Calculated properties

With PBEsol, we obtain for Sc₆AsS₄ (Cmcm, No. 63) a lattice constant a of 3.646 Å, a lattice constant b of 11.88 Å, a lattice constant c of 18.23 Å, a crystal density of 3.977 g/cm^3 and an average distance from each atom to its closest neighbor of 2.511 Å.

Calculations on MgCdHg2Se4 (P3m1) (-1% biaxial strain in the (0001) plane) with r2SCAN yield a lattice constant a of 4.288 Å, a lattice constant c of 28.45 Å, a crystal density of 6.258 g/cm^3, an average distance from each atom to its closest neighbor of 2.631 Å, a distance from magnesium to the closest atom in its first coordination shell of 2.574 Å and a longest Mg bond length in the first coordination shell of 2.596 Å.

Calculations on SiC (P3m1, No. 156) with PBEsol yield a lattice constant a of 3.079 Å, a lattice constant c of 12.59 Å, a crystal density of 3.221 g/cm^3, an average distance from each atom to its closest neighbor of 1.885 Å, a distance from silicon to the closest atom in its first coordination shell of 1.884 Å and a longest Si bond length in the first coordination shell of 1.894 Å. Measurements on SiC (4-layer polytype, P63mc) find a density of 3.19 g/cm³ (ceramic, sintered, mixed 4H/6H, powder with 0.22 wt% O).

With r2SCAN, we obtain for Cd₂GeSe₄ (Fmm2, No. 42) a lattice constant a of 8.726 Å, a lattice constant b of 8.727 Å, a lattice constant c of 10.58 Å, a crystal density of 5.056 g/cm^3 and an average distance from each atom to its closest neighbor of 2.452 Å.

Calculations on Li2EuSmSi3 (Cmcm) with PBE+U yield a lattice constant a of 4.407 Å, a lattice constant b of 18.82 Å and a lattice constant c of 6.823 Å.

Calculations on AlBN2 (P3m1) with r²SCAN+rVV10 yield a lattice constant a of 2.859 Å, a lattice constant c of 20.74 Å, a crystal density of 2.232 g/cm^3 and an average distance from each atom to its closest neighbor of 1.651 Å.

With r2SCAN, we obtain for Al₂NiRu₄W (R3̄m, No. 166) (biaxially strained by -1.2% in the (101̄0) plane) a lattice constant a of 4.268 Å, a lattice constant c of 20.38 Å, a crystal density of 10.98 g/cm^3, an average distance from each atom to its closest neighbor of 2.521 Å, a distance from ruthenium to the closest atom in its first coordination shell of 2.498 Å and a longest Ru bond length in the first coordination shell of 3.009 Å.

With r2SCAN, we obtain for Al₃InP₂As₂ (R3m, No. 160) a lattice constant a of 4.017 Å, a lattice constant c of 39.36 Å, a crystal density of 3.691 g/cm^3 and an average distance from each atom to its closest neighbor of 2.413 Å.

Calculations on Ce₂Se₂BrCl (P4̄m2, No. 115) (+2% uniaxial deformation along [001]) with PBEsol yield a lattice constant a of 4.302 Å, a lattice constant c of 7.941 Å, a crystal density of 6.253 g/cm^3, an average distance from each atom to its closest neighbor of 2.986 Å, a distance from selenium to the closest atom in its first coordination shell of 2.971 Å and a longest Se bond length in the first coordination shell of 3.773 Å.

Calculations on ZrScB4 (P6/mmm) with r2SCAN yield a lattice constant a of 3.154 Å, a lattice constant c of 7.084 Å, a crystal density of 4.882 g/cm^3 and an average distance from each atom to its closest neighbor of 2.061 Å.

Calculations on ordered Hf₀.₅Zr₀.₅O₂ (I4₁/amd, No. 141) with r2SCAN yield a lattice constant a of 5.063 Å, a lattice constant c of 10.12 Å, a crystal density of 8.541 g/cm^3, an average distance from each atom to its closest neighbor of 2.187 Å and a shortest interatomic distance involving Zr of 2.200 Å.

Calculations on ordered Cd₀.₃₇₅Hg₀.₆₂₅O (P1, No. 1) (under 2 GPa) with r²SCAN+D3(BJ) yield a lattice constant a of 6.054 Å, a lattice constant b of 6.089 Å, a lattice constant c of 6.723 Å, a crystal density of 10.66 g/cm^3, an average distance from each atom to its closest neighbor of 2.123 Å and a distance from cadmium to the closest atom in its first coordination shell of 2.272 Å.